Within hybrid DFT (HSE06), C in an interstitial position (C_i) in alpha-As2Te3 (remark: this charge state isn't settled) is found to have a distance from the C atom to its nearest neighbour, As (charge -2) of 1.94 Å.